DFT results

formula	space group	system	functional	density of electronic states g(E) within roughly 0.4 eV on either side of the Fermi level [states/eV per atom]
cubic SrIn₅	F4̄3m, cubic	-	HSE06	0.484
monoclinic ZrTi₃Ge₃Si₅	P2, monoclinic	In atom occupying a Ge lattice site (next to 2 Ge, 3 Si, 3 Ti and 2 Zr), 1 in 9	HSE06	0.308